Computed values

formula, space group, case, theory, ¹⁴N isotropic hyperfine coupling constant [MHz], axial part b of the ¹⁴N hyperfine interaction (A∥ = a_iso + 2b) [MHz], ¹⁴N nuclear quadrupole coupling constant [MHz], Voronoi spin population of the atom [electrons]
wurtzite aluminum nitride, P6_3mc, "complex of a substitutional Si impurity at the Al site and an Al vacancy, charge -1, spin 1/2, about C1 symmetry, nucleus: N with 4 Al at 1.88 to 1.90 Å, 2.9 Å from the atom with the most spin", PBEsol on HSE06 geometries, 2.66, 1.79, -0.08, 0.033
α-gallium nitride, -, "complex of a substitutional Ca impurity at the Ga site and a substitutional Mg impurity at the Ga site, charge -1, spin 1/2, about Cs symmetry, nucleus: N with 2 Ga at 1.93 Å, 1 Mg at 2.09 Å and 1 Ca at 2.23 Å, with the most spin", DD-PBE0 on HSE06 geometries, 22.9, 36.0, 4.54, 0.771